DFT results

Compound & Symmetry & System & Theory & Remark & Result \\
\hline
monoclinic hafnium(IV) oxide & P2$_1$/c & Ta$_{\mathrm{i}}$, total magnetic moment 1 μB for q = 0 and 0 μB for q = -1 & HISS & the host also self-traps holes; such values missed their lab check & vertical emission energy if radiative (hole capture at charge -1) 5.14 eV; vertical photoionization energy (hole release from charge 0) 6.45 eV \\
β-trisilicon tetranitride & - & Pt$_{\mathrm{i}}$, total magnetic moment 0 μB for q = 0 and 1 μB for q = -1 & HISS & one charge is never the lowest (negative U); such values missed their lab check & vertical emission energy if radiative (electron capture at charge 0) 0.53 eV; vertical photoionization energy (electron release from charge -1) 2.76 eV; vertical emission energy if radiative (hole capture at charge -1) 3.87 eV; vertical photoionization energy (hole release from charge 0) 6.10 eV \\
alpha-quartz SiO2 & P3221 & P on Si's site, net spin 1 μB at charge 0 and 0 μB at charge -1, in a metastable form at charge -1 & HSE06 & one charge is never the lowest (negative U); such energies were too low in their lab check & vertical emission energy if radiative (electron capture at charge 0) 0.08 eV; vertical photoionization energy (electron release from charge -1) 4.15 eV; vertical emission energy if radiative (hole capture at charge -1) 3.67 eV; vertical photoionization energy (hole release from charge 0) 7.74 eV \\
4H-carborundum & - & V$_{\mathrm{C}}$–V$_{\mathrm{C}}$ center, C_h–C_k site pair, M(q = +2) = 0 μ_B, M(q = +1) = 1 μ_B & HSE06 & such energies were too low in their lab check & vertical emission energy if radiative (electron capture at charge +2) 1.29 eV; vertical photoionization energy (electron release from charge +1) 2.38 eV; vertical emission energy if radiative (hole capture at charge +1) 0.76 eV; vertical photoionization energy (hole release from charge +2) 1.85 eV \\
elemental silicon (Si) & - & Cl$_{\mathrm{Si}}$, total magnetic moment 0 μB for q = +1 and 1 μB for q = 0 & DD-r2SCAN & the spin is unsure; may be a broken-symmetry spin state; such values missed their lab check & vertical emission energy if radiative (electron capture at charge +1) 0.35 eV; vertical photoionization energy (electron release from charge 0) 0.67 eV; vertical emission energy if radiative (hole capture at charge 0) 0.48 eV; vertical photoionization energy (hole release from charge +1) 0.80 eV \\
gallium mononitride (GaN) & - & Mn$_{\mathrm{Ga}}$–V$_{\mathrm{Ga}}$ center, total magnetic moment 1 μB for q = +2 and 2 μB for q = +1 & HISS & the spin is unsure; may be a broken-symmetry spin state; such values missed their lab check & vertical emission energy if radiative (electron capture at charge +2) 2.27 eV; vertical photoionization energy (electron release from charge +1) 3.77 eV; vertical emission energy if radiative (hole capture at charge +1) 0.29 eV; vertical photoionization energy (hole release from charge +2) 1.78 eV \\
α-Al2O3 & R-3c & Os on Al's site, net spin 2 μB at charge +3 and 3 μB at charge +2 & r2SCAN & one charge would lose its carrier to a band; such energies were too low in their lab check & vertical emission energy if radiative (electron capture at charge +3) 6.54 eV; vertical photoionization energy (hole release from charge +3) 0.61 eV \\
monoclinic ZrO2 & P21/c & Te on O's site, on the O site with 3 Zr neighbours at a mean 2.09 Å, net spin 0 μB at charge +8 and 1 μB at charge +7 & r2SCAN & it has rearranged away from the named sites; one charge is never the lowest (negative U); an unsure charge correction; such energies were too low in their lab check & vertical emission energy if radiative (electron capture at charge +8) 1.19 eV \\